Computed values

Within DD-r2SCAN, a N-on-B antisite defect in h-BN (total magnetization (μB): 0 for q = +2, 1 for q = +1) is found to have a transition level above valence band (+2/+1) of 0.65 eV and a transition level below conduction band (+2/+1) of 6.09 eV.

Within PBEsol ΔSCF on r2SCAN+rVV10 geometries, a Cl atom (bonded to Si; one of 3 alike) of intact adsorbed SiCl4 on amorphous HfO2 with 6.7 F per nm² (coverage 0.84 per nm²) (remark: not checked against measurements; one small patch, and a learned potential made the glass; the surface is metastable, as it has a lower form; at best metastable, as a reacted form is lower) is found to have a core-level Cl 2p3/2 binding-energy shift (relative to Cl bonded to Si in gaseous SiCl4) of -0.14 eV.

the substitutionally Ge-doped Σ5 (310)[001] symmetric tilt GB in fcc Cu (1 Ge atom per 0.20 nm² of GB, loaded normal to the GB at 0 K, lateral dimensions fixed, 40-site bicrystal, minimum width 3.6 Å, GB spacing 12 Å, strain relative to the clean bicrystal length, tension positive) was studied in DFT-r2SCAN, where its normal stress (at 0% strain) equals -2.1 GPa, its normal stress (at 3% strain) equals 3.4 GPa, its normal stress (at 6% strain) equals 7.9 GPa, its normal stress (at 9% strain) equals 11.2 GPa, its normal stress (at 12% strain) equals 13.3 GPa and its normal stress (at 13.5% strain) equals 13.8 GPa.

Interstitial F diffusion in V2N [P-31m, no. 162] (fastest direction, in the (001) plane, at 1 bar F2, assuming a dilute solution and no compound formation) was studied in PBEsol + harmonic transition-state theory on rescaled r2SCAN geometries and vibrations (remark: not checked against measurements; reaching this path from the most stable site may cost more), where its log10 of the permeability in atoms/(m s) (100 °C) equals 12.3, its log10 of the permeability in atoms/(m s) (400 °C) equals 14.5 and its log10 of the permeability in atoms/(m s) (800 °C) equals 15.7.

Within DFT-HSE06, Al on C's site next to Al on C's site in C [Fd-3m] (charge +1, spin 1/2, about Cs symmetry, nucleus: Al with 9 C at 1.78 to 2.13 Å and 1 Al at 2.19 Å, part of the defect, 3.56 Å from the atom with the most spin) (remark: the isotropic part lacks core polarization) is found to have a principal ²⁷Al hyperfine value (smallest in size) of -3.57 MHz, a principal ²⁷Al hyperfine value (middle in size) of -7.85 MHz and a principal ²⁷Al hyperfine value (largest in size) of -8.57 MHz.

An In atom (with a share of the trapped electrons; neighbours O at 2.05, 2.06, 2.18 and 2.39 Å; nearest metal Ga at 2.66 Å; 1.82 Å from the defect) at an O vacancy holding one H (charge -1; as H on metal; the missing O was bonded to 3 In and 1 Ga; nearest metals Ga at 1.6 Å, In at 1.8 Å, In at 2.3 Å, In at 2.7 Å and In at 3.4 Å) in amorphous In-Ga-Zn oxide (In:Ga:Zn = 3:1:1) was studied in HSE06 ΔSCF on r2SCAN geometries (remark: not checked against measurements; a learned potential made the glass; metals trap two of the electrons, and in HSE06 such forms are almost never as stable as charge +1; without the cell's charged background, about 0.2 eV higher per unit of positive charge), where its core-level In 3d binding-energy shift (relative to its element's mean in the defect-free film) equals -0.19 eV.

One impact of a neutral 15 eV Ar atom on GaN(0001) with an Cl to top-Ga ratio of 3:4 (incident at 0° to the surface normal, trajectory 1.42 Å from Cl (height 1.8 Å above the top) and 0.16 Å from Ga (depth 0.1 Å below the top), 0 K slab) was studied in r2SCAN molecular dynamics (remark: not checked against measurements; one trajectory, not a mean), where its kinetic energy of the reflected Ar equals 2.29 eV, its share of its energy that the reflected Ar keeps equals 15.3 %, its exit angle of the reflected Ar (from the normal) equals 14 degrees and its scattering angle of the reflected Ar (from its incident direction) equals 166 degrees.

Within DFT-HSE06, a pair made of C incorporated on the Al sublattice and Ge incorporated on the Al sublattice in alpha-Al2O3 (charge +1, spin 1/2, about C3 symmetry, nucleus: Ge with 6 O at 1.85 to 1.93 Å, part of the defect, 3.6 Å from the atom with the most spin) (remark: the isotropic part lacks core polarization) is found to have an isotropic ⁷³Ge hyperfine coupling a of -0.47 MHz and an axial ⁷³Ge hyperfine coupling b (A∥ = a + 2b) of -0.04 MHz.

A free-standing 1.21 nm thick (010) film of PdSi [Pnma, no. 62] (7-atomic-layer film with current flowing along [100] at 300 K) was studied in RPBE on rescaled r2SCAN geometries (remark: not checked against measurements), where its ballistic conductance per width equals 8.05 G₀/nm, its ballistic conductance per cross-sectional area equals 0.511 ×10¹⁵ S/m², its ratio to the bulk's ballistic conductance per area equals 0.879 and its ratio to the bulk's conductivity (at the same constant relaxation time) equals 0.552.

A Zn atom (bonded to 4 O; 2.85 Å from the defect) at interstitial H (charge -1; as a hydroxyl; nearest metals Zn at 2.3 Å, Zn at 2.4 Å, Ga at 2.6 Å, Zn at 2.9 Å and Ga at 2.9 Å) in amorphous gallium-zinc oxide (1:1 Ga:Zn) was studied in LAK on r2SCAN geometries (remark: such values missed their lab check; a learned potential made the glass; metals trap two of the electrons; includes a lasting rearrangement of the glass), where its quadrupole coupling C_Q of ⁶⁷Zn equals 23.2 MHz.

Mn in place of Al at the Σ = 7 (321) symmetric tilt grain boundary (tilt axis [-111]) in CsCl-type NiAl (one impurity atom per 0.92 nm²) was studied in DFT-PBEsol (remark: not checked against measurements), where its Rice-Wang change in the work of separation per solute atom (negative if embrittling) (solute left where the cleavage finds it) equals 0.20 eV.

An O atom (neighbours Ga at 1.93 Å (which has 4 O), In at 2.10 Å (3 O), In at 2.10 Å (5 O), Zn at 2.30 Å (5 O); 3.19 Å from the defect) at an O vacancy holding one H (charge 0; as H on metal; the missing O was bonded to 3 In and 1 Zn; nearest metals In at 1.9 Å, In at 2.4 Å, Zn at 2.5 Å, In at 2.6 Å and Zn at 3.6 Å) in In-Ga-Zn oxide (amorphous, 4:2:3 metal atomic ratio) was studied in DFT-r2SCAN (remark: a learned potential made the glass; it may ionize in a larger cell; this form is never the stable one in HSE06), where its net s spin on the atom (in its PAW sphere) equals 0.007 electrons and its net p spin on the atom (in its PAW sphere) equals 0.049 electrons.

Within DD-r2SCAN, a pair made of W incorporated on the Hf sublattice and H in an interstitial position in ordered Hf0.5Zr0.5O2 [Pc, no. 7] (net spin moment: 1 μB for charge 0, 2 μB for charge -1, metastable defect configuration for charge 0) (remark: such values missed their lab check) is found to have a vertical emission energy if radiative (electron capture at charge 0) of 0.97 eV and a vertical photoionization energy (electron release from charge -1) of 3.24 eV.

Within r2SCAN on r2SCAN+rVV10 geometries, an F atom (bonded to 2 Ta of the surface) of reacted NF3 (split into N (on Ta) and 3 × F (on Ta)) on pristine Ta(110) (surface coverage 0.81 nm⁻²) (remark: other products may be lower) is found to have a Bader charge of F (ground state) of -0.76 e, a Bader charge of F (with the core hole, counting its charge) of -0.07 e and an adsorbate's gain of Bader electrons with the core hole (which overstates the charge transfer) of 0.33.

Within ωB97M-V/SMD//B3LYP-D4, the breaking of the silicon-silicon bond in Si(SiH3)3-SiH3 (a molecular model of silicon) by the NH2O⁻ ion in water (explicit solvation by 3 further H2O, 1 mol dm⁻³ etchant, by an associative mechanism) (remark: this method missed its lab check) is found to have an electronic energy of the reactant complex relative to the separated reactants of -34.9 kJ/mol, an electronic energy of the first transition state relative to the separated reactants (Si-O forms) of -28.0 kJ/mol, an electronic energy of the first intermediate relative to the separated reactants (adduct) of -43.1 kJ/mol, an electronic energy of the second transition state relative to the separated reactants (Si-Si breaks) of 20.4 kJ/mol, an electronic energy of the second intermediate relative to the separated reactants (with the bond broken and a new group on the center) of -0.8 kJ/mol and an electronic energy of the third transition state relative to the separated reactants (H transfer) of 46.6 kJ/mol.

Within r2SCAN with semicore states, an In atom (bonded to 6 O at 2.12 to 2.28 Å) in amorphous indium-zinc oxide (5:1 In:Zn) (pristine structure from quench run 7) (remark: such values missed their lab check, which had only other elements; a learned potential made the glass) is found to have a quadrupole coupling C_Q of ¹¹⁵In of -160 MHz.

an Al vacancy near the pseudomorphic Al0.25Ga0.75N/GaN(0001) interface (6.1 Å into the Al0.25Ga0.75N from interface 2, the N-face (000-1) of GaN against Al0.25Ga0.75N, site bonded to 4 N) was studied in TASK (remark: one site in one model; the same calculation in HSE06 missed its lab check), where its effective correlation energy U (charge -1) equals 0.40 eV and its effective correlation energy U (charge -2) equals 0.35 eV.

Within r2SCAN ΔSCF on HSE06 geometries, a Hf atom (bonded to 6 O at 2.01 to 2.21 Å; bonded to the added O; 1.4 Å into the amorphous HfO2 from the interface) at interstitial O (charge +2; 1.8 Å into the amorphous HfO2 from the interface) in a stack of amorphous HfO2 on amorphous SiO2 (remark: atoms' shifts narrowly missed their lab check; one small model of the interface; includes a wider rearrangement of the stack; atoms move off their sites; the frozen core made Hf's shifts 21% too large in test molecules) is found to have a core-level Hf 4f binding-energy shift (relative to the mean line inside the amorphous HfO2 without the defect) of 0.59 eV.

AlH3(N(CH3)3) adsorbed on Al-terminated RuAl(100) precovered with 7.4 CO per nm² (1.07 nm² cell) was studied in r2SCAN+rVV10//rev-vdW-DF2 (remark: the same calculation in rev-vdW-DF2 missed its lab check on clean surfaces), where its adsorption energy (negative if bound) equals -2.72 eV and its change in adsorption energy from the clean surface (positive if weaker) equals -0.39 eV.

Within r2SCAN+rVV10, the reaction Ca* + F* + SiI4(g) → CaI* + SiFI3(g) at a top Ca atom (originally bonded to 7 F) on CaF2(111) (1.52 nm² cell) (remark: not checked against measurements) is found to have a reaction energy of the ligand's uptake of -0.77 eV.

Within HSE06-D3(BJ)//r2SCAN+rVV10, the etch step (*O)2(*S)SiF + HF(g) + NH3(g) → (*O)(*S)SiF2 + *OH + NH3(g) (HF breaking the Si-O back bond, with NH3 as the proton's relay; S in place of one of the site's O neighbours) on OH-terminated α-cristobalite SiO2(101) (4.9 single silanols/nm²) (1.63 nm^2 surface supercell) (remark: not checked against measurements; a better way to the gas may need less; the product is barely a minimum) is found to have a desorption energy of the gaseous product of 0.51 eV.

scandium- and fluorine-doped tetragonal Hf0.5Zr0.5O2 (space group P42/nmc) with Sc on 3.12% of the cation sites and F on 1.56% of the anion sites (zero pressure, one Zr16Hf15ScO63F SQS) was studied in DFT (LDA) (remark: not checked against measurements), where its mean optical permittivity equals 5.37.

Within r2SCAN+rVV10, polar orthorhombic (Pca21) Hf0.5Zr0.5O2 with Y on 3.12% of the cation sites and F on 1.56% of the anion sites (stress-free, one quasi-random Zr16Hf15YO63F cell, uniform polarization reversal with oxygen crossing the cation planes, through Pbcm) is found to have a volume per cation site (at the transition state) of 32.90 Å³ and a calculated band gap (at the transition state) of 4.66 eV.

Within PBEsol ΔSCF on r2SCAN+rVV10 geometries, a surface Si atom (bonded to 3 N, and to N of the adsorbate; 0.4 Å above the adsorbate-free surface's top heavy atom; one of 2 alike) beside intact adsorbed Hf(NMe2)4 on pristine (10-10) facet of β-phase Si3N4 (surface coverage 0.76 nm⁻²) (remark: its lab check passed, but had no case like this; at best metastable, as a reacted form is lower; a bond of the surface opens) is found to have a core-level Si 2p3/2 binding energy (from the vacuum level of the adsorbate-free surface, calibrated to one measured line) of 107.81 eV and a core-level Si 2p3/2 binding-energy shift (relative to the substrate's own line) of 0.54 eV.